Crystal & Space group & Case & Functional & Mean isomer shift against a source of ¹⁸⁹Ir [mm/s] \\
\hline
beta-OsP4 & P-1 & 189Os Mössbauer spectrum & r2SCAN & 0.28 \\
Ti$_{5}$Os$_{4}$Be & P4/mmm & 189Os Mössbauer spectrum & r2SCAN & -1.15 \\